DFT results

Within r²SCAN, Pt3 Zn1 (I4/mmm, No. 139) is found to have a stiffness coefficient c11 of 302 GPa, a stiffness coefficient c12 of 198 GPa, a stiffness coefficient c13 of 201 GPa, a stiffness coefficient c33 of 306 GPa, a stiffness coefficient c44 of 101 GPa and a stiffness coefficient c66 of 68.9 GPa.
Within r²SCAN, TaW4Mo (P21/m) is found to have a stiffness coefficient c46 of 18.8 GPa.
Co1 O6 Se1 Sr1 (C2, No. 5) was studied in r2SCAN+U, where its stiffness coefficient c11 equals 270 GPa, its stiffness coefficient c12 equals 102 GPa, its stiffness coefficient c13 equals 62.6 GPa, its stiffness coefficient c22 equals 259 GPa, its stiffness coefficient c23 equals 60.9 GPa and its stiffness coefficient c33 equals 152 GPa.
PdPt4Au (P4/mmm) was studied in r²SCAN, where its stiffness coefficient c11 equals 331 GPa, its stiffness coefficient c12 equals 172 GPa, its stiffness coefficient c13 equals 201 GPa, its stiffness coefficient c33 equals 265 GPa, its stiffness coefficient c44 equals 55.3 GPa and its stiffness coefficient c66 equals 32.1 GPa.
Co4 O8 Sr1 (C2/m, No. 12) was studied in r2SCAN+U, where its stiffness coefficient c44 equals 27.9 GPa, its stiffness coefficient c55 equals 21.9 GPa, its stiffness coefficient c66 equals 93.9 GPa, its stiffness coefficient c15 equals 6.8 GPa, its stiffness coefficient c25 equals -7.8 GPa and its stiffness coefficient c35 equals -0.2 GPa.
Nb2MoGe6 (C222) was studied in r²SCAN, where its stiffness coefficient c11 equals 302 GPa, its stiffness coefficient c12 equals 70.4 GPa, its stiffness coefficient c13 equals 79.5 GPa, its stiffness coefficient c22 equals 289 GPa, its stiffness coefficient c23 equals 89.4 GPa and its stiffness coefficient c33 equals 398 GPa.
Rb2 S5 Si2 (C2/c, No. 15) was studied in r2SCAN+rVV10, where its stiffness coefficient c46 equals 0.4 GPa.
F12 K4 Mg3 V1 (Im-3m, No. 229) was studied in r2SCAN+U, where its stiffness coefficient c11 equals 156 GPa, its stiffness coefficient c12 equals 39.0 GPa and its stiffness coefficient c44 equals 41.1 GPa.
alpha-Sr2Cu(BO3)2 was studied in r²SCAN, where its stiffness coefficient c11 equals 99.8 GPa, its stiffness coefficient c12 equals 87.9 GPa, its stiffness coefficient c13 equals 42.9 GPa, its stiffness coefficient c22 equals 210 GPa, its stiffness coefficient c23 equals 66.3 GPa and its stiffness coefficient c33 equals 156 GPa.
Within r2SCAN+rVV10, K2MgSn2S6 (C2/m) is found to have a stiffness coefficient c46 of 5.5 GPa.
As1 Ni6 Sb1 (P4/mmm, No. 123) was studied in r²SCAN, where its stiffness coefficient c11 equals 253 GPa, its stiffness coefficient c12 equals 145 GPa, its stiffness coefficient c13 equals 136 GPa, its stiffness coefficient c33 equals 245 GPa, its stiffness coefficient c44 equals 71.3 GPa and its stiffness coefficient c66 equals 71.5 GPa.
Within r2SCAN+U, Mn1 O3 S1 (R-3, No. 148) is found to have a stiffness coefficient c15 of 2.3 GPa.
Ba1 Ir2 N2 Sr1 (P-4m2, No. 115) was studied in r²SCAN, where its stiffness coefficient c11 equals 360 GPa, its stiffness coefficient c12 equals 43.5 GPa, its stiffness coefficient c13 equals 51.9 GPa, its stiffness coefficient c33 equals 134 GPa, its stiffness coefficient c44 equals 32.4 GPa and its stiffness coefficient c66 equals 25.9 GPa.
Ce1 Ru1 Sn1 (C2/m, No. 12) was studied in r²SCAN, where its stiffness coefficient c11 equals 116 GPa, its stiffness coefficient c12 equals 58.1 GPa, its stiffness coefficient c13 equals 54.1 GPa, its stiffness coefficient c22 equals 143 GPa, its stiffness coefficient c23 equals 59.8 GPa and its stiffness coefficient c33 equals 199 GPa.
Within r²SCAN, Mo1 Nd1 O8 Re1 (P21/c, No. 14) is found to have a stiffness coefficient c11 of 44.4 GPa, a stiffness coefficient c12 of 17.4 GPa, a stiffness coefficient c13 of 20.7 GPa, a stiffness coefficient c22 of 36.8 GPa, a stiffness coefficient c23 of 6.1 GPa and a stiffness coefficient c33 of 77.0 GPa.
Within r²SCAN, Mg2ZrPt (F-43m) is found to have a stiffness coefficient c11 of 150 GPa, a stiffness coefficient c12 of 90.4 GPa and a stiffness coefficient c44 of 84.4 GPa.
Within r²SCAN, Ag2 F6 Si1 (C2/m, No. 12) is found to have a stiffness coefficient c44 of 5.3 GPa, a stiffness coefficient c55 of 4.2 GPa, a stiffness coefficient c66 of 3.5 GPa, a stiffness coefficient c15 of -2.6 GPa, a stiffness coefficient c25 of -5.4 GPa and a stiffness coefficient c35 of -1.1 GPa.
Within r2SCAN+rVV10, C6H12MnN8O2 (C2/c, No. 15) is found to have a stiffness coefficient c46 of -0.8 GPa.
S1 Sn2 Ti6 (P-62m, No. 189) was studied in r²SCAN, where its stiffness coefficient c11 equals 202 GPa, its stiffness coefficient c12 equals 83.9 GPa, its stiffness coefficient c13 equals 105 GPa, its stiffness coefficient c33 equals 166 GPa and its stiffness coefficient c44 equals 79.8 GPa.
Within r2SCAN+rVV10, C14H12MnNO3 (P-1, No. 2) is found to have a stiffness coefficient c24 of 0.4 GPa, a stiffness coefficient c25 of -0.7 GPa, a stiffness coefficient c26 of -3.2 GPa, a stiffness coefficient c34 of 1.5 GPa, a stiffness coefficient c35 of -1.4 GPa and a stiffness coefficient c36 of -0.4 GPa.
Within r²SCAN, C1 Mo2 (Pbcn, No. 60) is found to have a stiffness coefficient c11 of 481 GPa, a stiffness coefficient c12 of 224 GPa, a stiffness coefficient c13 of 239 GPa, a stiffness coefficient c22 of 507 GPa, a stiffness coefficient c23 of 176 GPa and a stiffness coefficient c33 of 509 GPa.
Within r²SCAN, Ag1 O2 Pd1 (C2/m, No. 12) is found to have a stiffness coefficient c46 of -13.3 GPa.
Within r2SCAN+rVV10, As5 Ca8 S1 (I-4, No. 82) is found to have a stiffness coefficient c16 of -4.0 GPa.
Co1 Mo2 S4 (C2/c, No. 15) was studied in r²SCAN, where its stiffness coefficient c11 equals 207 GPa, its stiffness coefficient c12 equals 59.2 GPa, its stiffness coefficient c13 equals 58.1 GPa, its stiffness coefficient c22 equals 240 GPa, its stiffness coefficient c23 equals 63.3 GPa and its stiffness coefficient c33 equals 145 GPa.